| Compound | Symmetry | Theory | Enthalpy of mixing ΔH_mix from the I-4 end members Ag2ZnSiSe4 and Ag2ZnSiS4 [meV per atom] |
|---|---|---|---|
| Ag2ZnSiSe3S | P1 | DFT-LDA | 2.232 |